## Ga3AlP2As2 in Pmm2
r²SCANh results
calculated band gap: 2.04 eV

## BaMg2Zn2 in Cmmm
r²SCAN+SOC results
calculated band gap: 0.00 eV

## Mg2C3 in C2/m, +1.5% biaxial strain in the (100) plane
r²SCAN+rVV10 results
calculated band gap: 1.56 eV

## CoNbVO6 in P1
DFT-HSE06 results
calculated band gap: 3.32 eV

## TeSe2 in C2/m, (100) biaxial strain, ε = -3%
HSE06+D3(BJ) results
calculated band gap: 1.13 eV

## Y2ScInN4 in P4mm, +2% biaxial strain in the (001) plane, other dimensions held
DFT-HSE06 results
calculated band gap: 1.51 eV

## Ba-Ag-Zn-Hg compound Ba2Ag8ZnHg in P-6m2
DFT-r2SCAN results
calculated band gap: 0.00 eV

## W3Fe in Fm-3m
DFT-PBEsol results
remark: not the ground state
calculated band gap: 0.00 eV